compound, symmetry, case, functional, volume [Å³ per atom]
Ti2ZrVGe2, P-4m2, -0.5% biaxial strain in the (001) plane, DFT-LDA, 15.7